Simulation summary

When Ta_i in monoclinic As2Se3 in P2_1/c (using elemental reference phases for the atomic chemical potentials) is calculated with r2SCAN+rVV10 with HSE06 band edges (remark: a lower state may be missing; not checked against measurements), the formation energy with Fermi level in mid gap is 0.32 eV and the most stable charge with Fermi level in mid gap is 1 e.

When monolayer GeSe (SnS type) (at -2% biaxial strain, in a form with the cell's two metals shifted opposite ways, on the polar form's lattice) is calculated with r2SCAN meta-GGA (remark: not checked against measurements; the gap closes away from the polar form, so it's sensitive to the k-mesh), the energy relative to the polar form is 236.36 meV per 4-atom cell.

When the post-reaction complex of the silylation GaF3 + Si2H6 → Ga(SiH3)F2 + SiH3F in the gas phase (total electron spin 0) is calculated with ωB97X-D3(BJ), the entropy at 298 K and 1 bar relative to the separated reactants is -124.9 J/(mol K) and the total Hirshfeld charge on the first reactant's atoms is -0.28 e.

We ran r2SCAN meta-GGA on near-interface trivalent germanium (two Ge back bonds, one O back bond), GeO2 on Ge(001) (0.9 Å into the Ge from interface 1, total charge 0, reaction: Ge-H + H′2 → Ge-H′ + HH′) (remark: one path at one site in one model; an end point may not be fully relaxed; more than one step, with one saddle converged; the path dips below its end; not checked against measurements) and found that its reverse barrier is 2.67 eV.

We ran HSE06 (partly with r2SCAN force constants) + T-matrix and Boltzmann transport on Fe_In in bixbyite In2O3 in Ia-3 (uncharged defect on the S6 indium position, spin state with 2S = 5) (remark: the same calculation in r2SCAN missed its lab check; leaves out scattering by the defect's spin or reorientation) and found that its lattice thermal conductivity at 300 K (1e17 defects/cm³) is 12.8 W/(m K), its lattice thermal conductivity at 300 K (1e18 defects/cm³) is 12.8 W/(m K), its lattice thermal conductivity at 300 K (1e19 defects/cm³) is 12.7 W/(m K), its lattice thermal conductivity at 300 K (1e20 defects/cm³) is 12.4 W/(m K) and its lattice thermal conductivity at 300 K (1e21 defects/cm³) is 10.6 W/(m K).

When the ligand transfer F* + SOCl2 → Cl* + SOFCl, which hands Cl to a top Zn atom (originally bonded to 4 F and 1 O) on fluorinated wz-ZnO(10-10), 11.9 F nm⁻² (1.34 nm² surface cell) is calculated with r2SCAN+rVV10 (remark: this method missed its lab check on barriers; the surface is metastable, as it has a lower form), the activation barrier (from the adsorbed state) is 0.61 eV, the transition-state energy (relative to the separated reactants) is 0.00 eV and the reverse barrier (from the adsorbed products) is 0.47 eV.

When a surface Ir atom (bonded to 9 Ir, and to Mo of the adsorbate; level with the adsorbate-free surface's top heavy atom) beside intact adsorbed MoCl5 on clean (111) surface of iridium (surface coverage 0.98 nm⁻²) is calculated with RPBE ΔSCF on r2SCAN+rVV10 geometries (remark: its lab check passed, but had no case like this; may be in another magnetic state), the core-level Ir 4f7/2 binding energy (from the Fermi level, calibrated to one measured line) is 60.45 eV and the core-level Ir 4f7/2 binding-energy shift (relative to the substrate's own line) is -0.36 eV.

We ran transition-state theory on PBE0-D3(BJ) on the gas-phase reaction Sn(nPr)4 → SnH(nPr)3 + propene (remark: not checked against measurements) and found that its log10 of the high-pressure rate constant in s⁻¹ (200 °C) is -18.7, its log10 of the high-pressure rate constant in s⁻¹ (300 °C) is -13.0 and its log10 of the high-pressure rate constant in s⁻¹ (400 °C) is -8.9.